When the Ba_Hf–F_O pair in monoclinic HfO₂ (charge state -3, at the O site coordinated by 3 Hf at 2.04–2.14 Å) is calculated with r²SCAN (remark: such values missed their lab check, which had only other elements; the frozen core may make Hf's shifts 10 to 20% too large), the initial-state Hf 4f ΔBE referenced to the defect-free host (1 atom, distance to defect center 2.4 Å, algebraic minimum over 2 nonequivalent sites at that distance) is -0.81 eV, the initial-state ΔE_B(Hf 4f) w.r.t. perfect crystal (one atom at r = 2.4 Å from defect center, higher-valued of 2 site types at this r) is -0.52 eV, the Hf 4f XPS binding energy shift from the pristine host (initial-state approximation, one atom 3.4 Å away from the defect center) is -0.46 eV and the Hf 4f XPS binding energy shift from the pristine host (initial-state approximation, one atom 3.9 Å away from the defect center) is -0.81 eV.